Calculated properties

perovskite CaTcO3 | PBEsol | net magnetic moment μ: 0.0 μB per atom
beta-PrZnPO (space group R-3m) | r²SCAN (remark: 4f moments left out) | net magnetic moment μ: 0.0 μB per atom
Nb4AlC3 (space group P63/mmc) | r²SCAN | density ρ: 6.95 g/cc | energy above the lowest-energy combination of other phases: 11 meV/atom | cohesive energy per atom: 7.16 eV per atom | total DOS at the Fermi energy: 0.28 per eV per atom; vs observed: density 7 g/cm³ (413 MAX phase)
Eu2Co2I (space group P63/mmc) | r²SCAN | shear modulus: 27 GPa | elastic modulus: 67 GPa
Sb3AsS6 (space group Pmc21), temperature: 300, carriers: electrons, doping: 19 | r²SCAN | second-best-axis μ_n at 300 K computed with AMSET: 16 cm²/Vs | POP share of the total electron scattering rate at 300 K (pure crystal): 95 % | polar optical phonon scattering rate of electrons in the pure crystal at 300 K: 112.4 per ps | μ_n from AMSET at 300 K and 10¹⁹ electrons/cm³: 53 cm²/Vs | electron conductivity σ_n at 300 K (10¹⁹ electrons/cm³, AMSET): 85 S/cm | peak n-type thermoelectric power factor S²σ at 300 K along the most favorable axis, from AMSET: 13.7 μW/(cm K²)
La4Mg3In (space group Im-3m, no. 229) | r²SCAN | V/N: 31 Å³/atom
AlSb2Te2Cl4 (space group P-1, no. 2) | r2SCAN+rVV10 | E_form: -1.0 eV per atom
FeCo7 (space group Im-3m, no. 229) | PBEsol (remark: the magnetic order is undecided) | net magnetic moment μ: 1.8 μB per atom
KMgBO3 (space group P2_13, no. 198) | r²SCAN | E_form: -2.6 eV per atom
LuCuO3 (space group Pnma, no. 62) | r²SCAN | V/N: 11 Å³/atom
Nb36CrSi23 (space group Pmm2, no. 25), (101) surface plane, spin-unpolarized | PBEsol | surface energy σ: 2.6 J m-2
BaCu2Sb2 (space group P4/nmm, no. 129) | r2SCAN+rVV10 | V/N: 23 Å³/atom